DFT results

When In_Pt (q = 0) (site 1 of 3) in Pt5In2 (Cccm) (Pt-rich environment, 28 atoms per supercell) is calculated with DFT (PBEsol), the ΔEf is 1.27 eV.